Calculated properties

Q: What does optB88-vdW//rev-vdW-DF2 give for SiI4* on Si-terminated NiSi2(111) (remark: the same calculation in rev-vdW-DF2 missed its lab check on binding energies; an adsorbate has partly split)?
A: The ΔG of adsorption at 200 °C and a pressure of 10 Pa, harmonic adsorbate model is 0.14 eV, the ΔG of adsorption at 300 °C and a pressure of 10 Pa, harmonic adsorbate model is 0.38 eV and the ΔG of adsorption at 400 °C and a pressure of 10 Pa, harmonic adsorbate model is 0.62 eV.

Q: What does r²SCAN give for Pca2₁ Hf0.5Zr0.5O2 with 3.12% Ba on cation sites, compensated by vacancies on 1.56% of O sites (stress-free, one quasi-random Zr16Hf15BaO63 cell, uniform polarization reversal with the polar and spacer layers swapping roles) (remark: not checked against measurements)?
A: The switching barrier Eb is 61.9 meV per formula unit, the end-point energy difference of the switching path (final minus initial) at fixed dopant arrangement is 24.7 meV per formula unit and the Ps along c (ΔP/2) is 46.8 μC/cm².

Task: estimate the PBE0-D3(BJ)//ωB97X-D3(BJ) result for the gas-phase dissociative electron attachment e⁻ + CF3NO → CF3N + O⁻ (parent molecule: trifluoronitrosomethane) (remark: not checked against measurements).
Answer: thermodynamic threshold energy at 0 K 3.49 eV

Task: estimate the r2SCAN-D4//ωB97X-D3(BJ) result for the unimolecular gas-phase decomposition of SiCl2(NH2) to SiCl2 + NH2 (remark: not checked against measurements).
Answer: D_0 2.89 eV

Task: estimate the RPBE ΔSCF on r2SCAN+rVV10 geometries result for a C atom (in C8H10O2Ru; bonded to 3 H and C; one of 2 alike) of reacted tricarbonyl(2,3-dimethylbutadiene)ruthenium (split into C8H10O2Ru (on Al and Ru) and CO (on Ru)) on bare RuAl(110) (coverage 1.00 per nm²) (remark: its lab check passed, but had no case like this; other products may be lower; a charge-transfer final state, so the main line may lie higher).
Answer: carbon 1s electron binding energy below the Fermi level after calibration against a single experimental peak 284.70 eV

Q: What does RPBE ΔSCF on r2SCAN+rVV10 geometries give for a surface Mo atom (bonded to O and 10 Mo, and to F of the adsorbate; 1.1 Å below the adsorbate-free surface's top heavy atom; one of 2 alike) beside intact adsorbed WF6 on Mo(110), with half a layer of O in threefold hollows (2×1) (coverage 0.89 per nm²) (remark: its lab check passed, but had no case like this)?
A: The molybdenum 3d5/2 electron binding energy below the Fermi level after calibration against a single experimental peak is 228.07 eV and the molybdenum 3d5/2 core-electron binding energy shift (ΔCEBE) from the same level in the substrate is 0.18 eV.

Q: What does GGA-PBEsol give for a kink in the alternating A- and B-type close-packed steps on the (0001) surface of Ru (P6_3/mmc) (unreconstructed, from the vicinal (-1 4 -3 25) surface with kinks 9.4 Å apart and terraces 8.3 Å wide, mean of the A and B steps, mean over the Ru atoms with 6 neighbours within 3.15 Å)?
A: The displacement Δz from the ideal bulk site along the outward normal of the vicinal surface is -0.17 Å, the average bond length change relative to bulk is -3.2 % and the centroid of the occupied d-projected DOS with respect to EF is -2.45 eV.

Task: estimate the transition-state theory on ωB97M-V//r2SCAN+rVV10 result for tricarbonyl(cycloheptatriene)molybdenum adsorbed on a full inhibitor layer of bis(dimethylamino)dimethylsilane (bound by SiMe2(NMe2)2 + H* → SiC4H12N* + C2H7N; 2.1 per nm²) on OH-terminated amorphous SiO2 (4.1 OH nm⁻²) (1.45 nm² cell) (remark: not checked against measurements; one patch of a glass that a learned potential made; the slab has a lower form; with estimated vibrations).
Answer: Arrhenius parameter Ea of molecular desorption at 250 °C 0.81 eV, log10 of the rate coefficient for molecular desorption in s⁻¹ at 150 °C 8.3, log10 of the rate coefficient for molecular desorption in s⁻¹ at 250 °C 10.2 and log10 of the rate coefficient for molecular desorption in s⁻¹ at 350 °C 11.4

Task: estimate the r²SCAN result for Ca4Rh3H12 (Im-3m) (r2SCAN structure).
Answer: Sharvin conductance per unit area through the (001) plane 0.326 ×10¹⁵ S/m², Sharvin conductance per unit area through the (110) plane 0.401 ×10¹⁵ S/m² and Sharvin conductance per unit area through the (111) plane 0.446 ×10¹⁵ S/m²

Task: estimate the ωB97X-D3(BJ) result for gaseous GeH2(CF3)⁻ (singlet, anion of: dihydrido(trifluoromethyl)germanium).
Answer: zero-point energy 0.726 eV, minimum harmonic frequency ω_min 141 1/cm and highest harmonic frequency ω_max 1866 1/cm

Task: estimate the r2SCAN ΔSCF on r2SCAN+rVV10 geometries result for a C atom (in C2H4; bonded to 2 H and C, and to Si of the surface; one of 2 alike) of reacted C2H4 (inserted into a surface Si-Si bond) on OH/H-terminated Si(100)-(2×1) (one of each per dimer, all OH on the same side of the dimer row) (coverage 0.85 per nm²) (remark: not checked against measurements; other products may be lower).
Answer: C 1s BE shift (reference: C attached to C and 2 H in C2H4 vapor) -2.26 eV, C 1s BE shift due to initial-state effects (ref. C bound to 2 H and C in C2H4 vapour) 0.14 eV and final-state contribution to the C 1s core-level shift relative to C bonded to 2 H and C in gas-phase C2H4 -2.40 eV

Task: estimate the HSE06 ΔSCF on r2SCAN+rVV10 geometries result for a surface O atom (bonded to H and 2 Hf, and to Mo of the adsorbate; 0.2 Å above the adsorbate-free surface's top heavy atom) beside the adsorbed product of the step O-H* + MoO2Cl2 → O-MoO2Cl* + HCl on OH-terminated m-HfO2(001) (7.6 bridging OH nm⁻²) (coverage 0.95 per nm²) (remark: its lab check passed, but had no case like this; the product may have lower forms).
Answer: O 1s XPS binding energy referred to the vacuum level of the surface before adsorption and calibrated to a single measured peak 537.38 eV and oxygen 1s core-electron binding energy shift (ΔCEBE) from the same level in the substrate 2.07 eV

Q: What does r2SCAN+rVV10 give for one Ti adatom on free-standing monolayer 1T-PtSe2 with one Pt vacancy (remark: this method missed its lab check; may not be converged; the atom pulls one of the sheet's from its place)?
A: The ETS − E_free atom for penetration through the sheet is -5.14 eV and the transition-state energy for passing through the sheet, relative to bulk Ti is -0.27 eV.

Task: estimate the HSE result for interstitial O near the interface of HfO2/SiO2 on Si(110) (0.7 Å into the amorphous SiO2 from interface 3, the second interface of SiO2 with HfO2, bonded to 1 Hf + 1 O at charge 0, bonded to 3 Hf at charge -2) (remark: one site in one model).
Answer: net magnetic moment (spin only) in charge state -1 1 μB, minimum bond length at the O atom (O–Hf bond), charge state -1 2.112 Å, atomic charge of O in the intrinsic atomic orbital basis, charge state -1 -0.53 e and largest atomic Hirshfeld spin population, on O, charge state -1 0.74 μB

Q: What does HSE06 ΔSCF on r2SCAN+rVV10 geometries give for a C atom (bonded to O and 2 C) of intact adsorbed acetylacetone (enol) on clean (-111)-oriented monoclinic ZrO2 surface (coverage 0.75 per nm²) (remark: not checked against measurements; at best metastable, as a reacted form is lower)?
A: The ΔBE(C 1s) vs. C bound to O and 2 C in Hacac(g), with bonds of 1.25, 1.43 and 1.50 Å to heavy atoms is -1.88 eV.

Task: estimate the HSE06 on r2SCAN geometries result for an O atom (neighbours In at 2.08 Å (which has 4 O), In at 2.09 Å (5 O), In at 2.21 Å (6 O); 2.28 Å from the defect) at an O vacancy (charge +2; the missing O was bonded to 4 In; nearest metals In at 2.3 Å, In at 2.3 Å, In at 2.6 Å, In at 2.6 Å and In at 3.3 Å) in a-In–Ga–Zn–O with cation ratio In:Ga:Zn = 4:2:3 (remark: such values missed their lab check; a learned potential made the glass).
Answer: oxygen-17 quadrupolar coupling C_Q 5.71 MHz and EFG asymmetry parameter η 0.71